According to LAK on r2SCAN geometries, an O atom (bonded to 2 In and 2 Zn; 3.09 Å from the defect) at an O vacancy (charge +2; the missing O was bonded to 3 In; nearest metals In at 1.9 Å, In at 2.1 Å, In at 2.6 Å, Zn at 2.9 Å and Zn at 3.3 Å) in indium zinc oxide (amorphous, 1 In per 1 Zn) (remark: such values missed their lab check; a learned potential made the glass) has a ¹⁷O NMR quadrupolar coupling parameter C_Q of 3.01 MHz.